Simulation summary

Calculations on p-type conduction in CdSiN2 (I-42d) with HSE06+SOC yield a highest power factor normalised by the relaxation time at 300 K of 24 ×10¹⁰ W/(m K² s), a highest power factor normalised by the relaxation time at 600 K of 60 ×10¹⁰ W/(m K² s) and a highest power factor normalised by the relaxation time at 900 K of 81 ×10¹⁰ W/(m K² s).
Calculations on CsZn4(BO3)(PO4)2 (P2_1/m) with r²SCAN yield a static dielectric constant ε0 of 6.5.
With HSE06+SOC, we obtain for holes in CuGa2AsSe2 (I-4m2) a highest power factor normalised by the relaxation time at 300 K of 8.8 ×10¹⁰ W/(m K² s), a highest power factor normalised by the relaxation time at 600 K of 29 ×10¹⁰ W/(m K² s) and a highest power factor normalised by the relaxation time at 900 K of 53 ×10¹⁰ W/(m K² s).
Calculations on AlMo4S8 (R3m) with r²SCAN yield an energy above the ground-state hull of 0.0 meV per atom, a cohesive energy per atom of 4.83 eV per atom and a ρ of 4.73 g/cm³.